1. aqueous cleavage of the Si-O bond of SiH(SiH3)2-OH (a cluster model of silicon) by HF with H3O⁺, associative route in 1 M pre-associated etchant with 3 extra explicit solvent waters: ωB97M-V/C-PCM//B3LYP-D4 (remark: this method missed its lab check) Gibbs energy of the reactant complex relative to the separated reactants (25 °C) 32.8 kJ/mol, Gibbs energy of the first transition state relative to the separated reactants (Si-F forms and 3 H transfers, 25 °C) 46.2 kJ/mol, Gibbs energy of the intermediate relative to the separated reactants (adduct, 25 °C) 23.9 kJ/mol, Gibbs energy of the product complex relative to the separated reactants (25 °C) 2.3 kJ/mol
2. wet-etch step in which aqueous HF$_2$⁻ breaks the Si-O bond of the SiO$_2$ cluster model Si(OH)$_2$F-OSiH$_3$, associative pathway, 3 additional explicit waters, etchant concentration 1 mol/L: DLPNO-CCSD(T)/CBS//B3LYP-D4 plus ωB97M-V/SMD solvation (remark: this method missed its lab check) Gibbs energy of the reactant complex relative to the separated reactants (25 °C) 12.8 kJ/mol, Gibbs energy of the first transition state relative to the separated reactants (Si-F forms, 25 °C) 32.6 kJ/mol, Gibbs energy of the intermediate relative to the separated reactants (adduct, 25 °C) 6.0 kJ/mol, Gibbs energy of the second transition state relative to the separated reactants (Si-O breaks and H transfer, 25 °C) 41.4 kJ/mol, Gibbs energy of the product complex relative to the separated reactants (25 °C) 11.5 kJ/mol
3. Si-O bond scission in Si(CH$_3$)$_3$-OSiH$_3$ (low-k OSG cluster model) by aqueous HF in the presence of HCl, with 3 extra waters treated explicitly, 1 mol L⁻¹ preassembled etchant, direct pathway involving no adduct: PBE0-D3(BJ)/SMD//B3LYP-D4 (remark: this method missed its lab check) Gibbs energy of the reactant complex relative to the separated reactants (25 °C) 23.8 kJ/mol, Gibbs energy of the transition state relative to the separated reactants (Si-F forms, Si-O breaks and 3 H transfers, 25 °C) 87.4 kJ/mol, Gibbs energy of the product complex relative to the separated reactants (25 °C) 14.3 kJ/mol
4. the aqueous cleavage of the Si-N bond of Si(OH)3-NHSiF3 (a cluster model of silicon nitride) by HF with H3O⁺, 3 further explicit waters, etchant at 1 mol/L, its parts already together, associative path: ωB97M-V/C-PCM//B3LYP-D4 (remark: this method missed its lab check) Gibbs energy of the reactant complex relative to the separated reactants (25 °C) 29.4 kJ/mol, Gibbs energy of the first transition state relative to the separated reactants (Si-F forms and H transfer, 25 °C) 64.6 kJ/mol, Gibbs energy of the first intermediate relative to the separated reactants (adduct, 25 °C) 41.1 kJ/mol, Gibbs energy of the second intermediate relative to the separated reactants (adduct, 25 °C) 9.4 kJ/mol, Gibbs energy of the third transition state relative to the separated reactants (H transfer, 25 °C) 40.8 kJ/mol, Gibbs energy of the third intermediate relative to the separated reactants (adduct, 25 °C) 6.0 kJ/mol